Simulation summary

Calculations on the (11-20) surface of NbW4Mo in P3m1 (4.5 Å film) with r²SCAN yield a work function Φ of 4.56 eV.